Calculated properties

When the (100) surface of NbSn2 [I4/mmm] (5.4 Å film) is calculated with PET-MAD-S 1.6 (machine-learned potential), the surface energy is 1.20 J/m2.
When BaSrUNiO6 [No. 216] is calculated with PBEsol (remark: doubtful), the hole mass (harmonic mean over directions) is 1.931 m_e and the largest spin moment on one atom is 1.446 μB.
We ran HISS on a neutral C-site vacancy (v_C) (next to 1 V and 5 Zr) in Zr3V2C5 [No. 12] (30 atoms/cell) and found that its density of states within about 0.4 eV of the Fermi level is 0.250 states/eV per atom.
We ran MS0 on the (100) SrPtGa3 surface [No. 107] (13.1 Å thick film) (remark: doubtful: it includes the strain energy of another functional's geometry) and found that its surface energy is 1.02 J/m2.
We ran HSE06 on In2AlGaSe6 [No. 1] and found that its calculated band gap is 1.97 eV.
We ran HSEsol on the (001) surface of celestite (SrSO4) (6.9 Å thick film) and found that its electron affinity is 1.52 eV.
When Sn5SiGe6 [P1] is calculated with r2SCAN, the lattice constant a is 4.265 Å, the lattice constant b is 7.411 Å and the lattice constant c is 11.32 Å.
When a Hf-for-Pd substitution (Hf_Pd) (site 3 of 3) in vysotskite (PdS) (on 1 of 16 sublattice sites) is calculated with r2SCAN, the calculated widest gap near the Fermi level is 0.211 eV and the calculated gap between filled and empty levels is 0.000 eV. Experiment gives PdS (P42/m) a band gap of 1.6 eV (approximate, n-type).